Calculations on Si2GeO6 (C2) ((001) plane strained biaxially by +1.2%) with GGA-PBEsol yield an E_strained − E_unstrained of 0.626 meV atom⁻¹ and a mean in-plane stress σ∥ (positive = tensile) of 0.877 GPa.